Computed values

formula; case; theory; remark; stable charge with the Fermi level at the VBM of orthorhombic Hf0.5Zr0.5O2 [e]; stable charge with the Fermi level at the CBM of orthorhombic Hf0.5Zr0.5O2 [e]
V_O near the orthorhombic Hf₀.₅Zr₀.₅O₂(100)/amorphous SiO₂ interface; a-SiO₂ side, 1.9 Å from interface 1, site with 2 Si nearest neighbors; hybrid DFT (HSE06); "one site in one model; shallow levels aren't counted; the defect moves or rebonds away from this site; a nearby site is lower; a lower state of another sort isn't counted"; 2; 0.00